Computed values

compound & system & method & remark & log10 of the rate constant of the reaction from the adsorbed state in s⁻¹ (250 °C) \\
\hline
methylated amorphous SiO2 (a model of SiOCH), with 2.8 Si-CH3 and 1.4 OH per nm² & reaction Ru(cymene)(chd) → Ru(cymene)* + chd (Ru(cymene)(chd) = (1,3-cyclohexadiene)(p-cymene)ruthenium), 1.45 nm² cell, gas at 10 Pa & transition-state theory on optB88-vdW//r²SCAN+rVV10 & r2SCAN+rVV10 missed its lab check on sticking probabilities; a higher saddle may lie on the way; a lower path may exist; an upper limit; one patch of a glass that a learned potential made; the slab may have a lower form; with estimated vibrations & -21.1 \\